[DFT-HSE06] wurtzite gallium phosphide in P6_3mc: complexity factor of the holes in HSE06 = 0.9, hole mass in HSE06, in the lightest direction = 0.56 mₑ, hole mass in HSE06, in the heaviest direction = 0.90 mₑ, least vertical distance from the holes' band to the next, near its edge, in HSE06 = 0.05 eV, assured complexity factor of the holes in HSE06 = 0.9, assured density-of-states mass of the holes in HSE06 = 0.58 mₑ
[DFT-HSE06] InZn2AgTe4 in I-42m: complexity factor of the holes in HSE06 = 0.9, hole mass in HSE06, in the lightest direction = 0.41 mₑ, hole mass in HSE06, in the heaviest direction = 0.52 mₑ, least vertical distance from the holes' band to the next, near its edge, in HSE06 = 0.06 eV, assured complexity factor of the holes in HSE06 = 0.9, assured density-of-states mass of the holes in HSE06 = 0.40 mₑ
[DFT-HSE06] AgGaTe2 in I-42d: complexity factor of the holes in HSE06 = 0.9, hole mass in HSE06, in the lightest direction = 0.24 mₑ, hole mass in HSE06, in the heaviest direction = 0.50 mₑ, least vertical distance from the holes' band to the next, near its edge, in HSE06 = 0.12 eV, assured complexity factor of the holes in HSE06 = 0.9, assured density-of-states mass of the holes in HSE06 = 0.34 mₑ
[DFT-HSE06] BeGeAs2 in I-42d: complexity factor of the holes in HSE06 = 1.3, hole mass in HSE06, in the lightest direction = 0.34 mₑ, hole mass in HSE06, in the heaviest direction = 0.37 mₑ, least vertical distance from the holes' band to the next, near its edge, in HSE06 = 0.03 eV, assured complexity factor of the holes in HSE06 = 1.3, assured density-of-states mass of the holes in HSE06 = 0.40 mₑ
[DFT-HSE06] SnIn2Te in I-42d: complexity factor of the holes in HSE06 = 1.6, hole mass in HSE06, in the lightest direction = 0.45 mₑ, hole mass in HSE06, in the heaviest direction = 0.45 mₑ, least vertical distance from the holes' band to the next, near its edge, in HSE06 = 0.01 eV, assured complexity factor of the holes in HSE06 = 1.6, assured density-of-states mass of the holes in HSE06 = 0.61 mₑ
[DFT-HSE06] LaCuOTe (lanthanum copper oxytelluride) in P4/nmm: complexity factor of the holes in HSE06 = 1.2, hole mass in HSE06, in the lightest direction = 0.35 mₑ, hole mass in HSE06, in the heaviest direction = 1.99 mₑ, least vertical distance from the holes' band to the next, near its edge, in HSE06 = 0.31 eV, assured complexity factor of the holes in HSE06 = 1.2, assured density-of-states mass of the holes in HSE06 = 0.54 mₑ
[DFT-HSE06] CuPt-ordered AlGaAs2: complexity factor of the holes in HSE06 = 1.4, hole mass in HSE06, in the lightest direction = 0.43 mₑ, hole mass in HSE06, in the heaviest direction = 0.57 mₑ, least vertical distance from the holes' band to the next, near its edge, in HSE06 = 0.02 eV, assured complexity factor of the holes in HSE06 = 1.4, assured density-of-states mass of the holes in HSE06 = 0.59 mₑ
[DFT-HSE06] Cu3YTe3 in R-3: complexity factor of the holes in HSE06 = 0.9, hole mass in HSE06, in the lightest direction = 0.24 mₑ, hole mass in HSE06, in the heaviest direction = 0.49 mₑ, least vertical distance from the holes' band to the next, near its edge, in HSE06 = 0.07 eV, assured complexity factor of the holes in HSE06 = 0.9, assured density-of-states mass of the holes in HSE06 = 0.28 mₑ
[DFT-HSE06] Mg4Te3S in I-42m: complexity factor of the holes in HSE06 = 1.8, hole mass in HSE06, in the lightest direction = 1.38 mₑ, hole mass in HSE06, in the heaviest direction = 1.46 mₑ, least vertical distance from the holes' band to the next, near its edge, in HSE06 = 0.01 eV, assured complexity factor of the holes in HSE06 = 1.8, assured density-of-states mass of the holes in HSE06 = 2.07 mₑ
[DFT-HSE06] BeCdGe2P4 in I-4: complexity factor of the holes in HSE06 = 1.2, hole mass in HSE06, in the lightest direction = 0.41 mₑ, hole mass in HSE06, in the heaviest direction = 0.45 mₑ, least vertical distance from the holes' band to the next, near its edge, in HSE06 = 0.06 eV, assured complexity factor of the holes in HSE06 = 1.2, assured density-of-states mass of the holes in HSE06 = 0.49 mₑ
[DFT-HSE06] Ge3SiTe4 in Pmn2_1: complexity factor of the holes in HSE06 = 6.5, hole mass in HSE06, in the lightest direction = 0.05 mₑ, hole mass in HSE06, in the heaviest direction = 0.97 mₑ, least vertical distance from the holes' band to the next, near its edge, in HSE06 = 0.06 eV, assured complexity factor of the holes in HSE06 = 4.4, assured density-of-states mass of the holes in HSE06 = 0.24 mₑ
[DFT-HSE06] half-Heusler ScPtSb in F-43m: complexity factor of the holes in HSE06 = 2.2, hole mass in HSE06, in the lightest direction = 0.31 mₑ, hole mass in HSE06, in the heaviest direction = 0.31 mₑ, least vertical distance from the holes' band to the next, near its edge, in HSE06 = 0.00 eV, assured complexity factor of the holes in HSE06 = 2.2, assured density-of-states mass of the holes in HSE06 = 0.52 mₑ
[DFT-HSE06] InPrTe2 in R-3m (remark: without spin-orbit coupling): complexity factor of the holes in HSE06 = 0.9, hole mass in HSE06, in the lightest direction = 0.14 mₑ, hole mass in HSE06, in the heaviest direction = 0.16 mₑ, least vertical distance from the holes' band to the next, near its edge, in HSE06 = 1.75 eV, assured complexity factor of the holes in HSE06 = 0.9, assured density-of-states mass of the holes in HSE06 = 0.15 mₑ
[DFT-HSE06] MgCu2SiS4 in Pmn2_1: complexity factor of the holes in HSE06 = 1.3, hole mass in HSE06, in the lightest direction = 0.53 mₑ, hole mass in HSE06, in the heaviest direction = 2.82 mₑ, least vertical distance from the holes' band to the next, near its edge, in HSE06 = 0.14 eV, assured complexity factor of the holes in HSE06 = 1.3, assured density-of-states mass of the holes in HSE06 = 1.31 mₑ
[DFT-HSE06] chalcopyrite magnesium germanium arsenide: complexity factor of the holes in HSE06 = 0.9, hole mass in HSE06, in the lightest direction = 0.21 mₑ, hole mass in HSE06, in the heaviest direction = 0.48 mₑ, least vertical distance from the holes' band to the next, near its edge, in HSE06 = 0.13 eV, assured complexity factor of the holes in HSE06 = 0.9, assured density-of-states mass of the holes in HSE06 = 0.31 mₑ
[DFT-HSE06] Sr3Si2As4 in C2/c: complexity factor of the holes in HSE06 = 1.5, hole mass in HSE06, in the lightest direction = 0.28 mₑ, hole mass in HSE06, in the heaviest direction = 1.71 mₑ, least vertical distance from the holes' band to the next, near its edge, in HSE06 = 0.11 eV, assured complexity factor of the holes in HSE06 = 1.5, assured density-of-states mass of the holes in HSE06 = 0.69 mₑ